Simulation summary

r²SCAN run on B20 RuGe (P213), +0.75% uniaxial strain along [001] finished: ρ = 10.05 g/cc, average nearest-neighbor distance ⟨dNN⟩ = 2.452 angstrom, d_min(Ru–first shell) = 2.452 angstrom, maximum first-shell Ru–neighbour separation r_max = 2.979 angstrom, avg. transverse strain εT = -0.273 %
PBEsol run on BeZnTe2 (Pm), Pm order with 58% unlike pairs finished: ρ = 5.521 g/cc, average nearest-neighbor distance ⟨dNN⟩ = 2.474 angstrom, cell length a = 6.777 angstrom, cell length b = 8.225 angstrom, c-axis lattice parameter = 7.114 angstrom, angle β between the conventional lattice vectors a and c = 90.00 deg
PBEsol run on PbSi2 (P3m1, trigonal) finished: ρ = 5.622 g/cc, average nearest-neighbor distance ⟨dNN⟩ = 2.467 angstrom, cell length a = 4.174 angstrom, c-axis lattice parameter = 20.63 angstrom, ⟨d⟩ from the Pb site to its 4 NNs = 2.664 angstrom
r²SCAN run on Nb4V (I4/m, tetragonal) finished: ρ = 8.203 g/cc, average nearest-neighbor distance ⟨dNN⟩ = 2.776 angstrom, cell length a = 7.254 angstrom, c-axis lattice parameter = 3.252 angstrom, ⟨d⟩ from the V site to its 8 NNs = 2.776 angstrom